Simulation summary

* TiSn3S6Se2 (space group P-3m1, trigonal), point defect Va_S^× (site 1 of 3), 36-atom cell, from the pure elements: r²SCAN+D3(BJ) (remark: doubtful: it includes the strain energy of another functional's geometry) E_f 1.83 eV